Simulation summary

Compound & Symmetry & Method & Theoretical E$_{g}$ [eV] \\
\hline
triclinic TcSn$_{7}$Ag$_{15}$BSe$_{8}$S$_{16}$ & P1, #1 & HSE06 hybrid DFT & 1.1 \\
orthorhombic ZnSeO$_{4}$ & Pnma, #62 & r2SCAN+rVV10 & 3.1 \\
triclinic Zr$_{4}$HfSc$_{7}$Ca$_{4}$AsS$_{23}$ & P1, #1 & DD-r2SCANH with spin-orbit coupling & 2.0 \\
LaPtCu4 & F-43m & r2SCAN meta-GGA & 0.0 \\
monoclinic PdCd$_{7}$Cu$_{16}$Si$_{8}$Te$_{8}$S$_{24}$ & Cm, #8 & r2SCANh & 0.6 \\
orthorhombic NbLi$_{3}$Se$_{4}$ & Pna2$_{1}$, #33 & HSEsol & 2.7 \\
orthorhombic W$_{3}$Ti & Immm, #71 & r2SCAN meta-GGA & 0.0 \\
diaspore (AlO$_{2}$H) & - & HSE06 hybrid DFT & 7.6 \\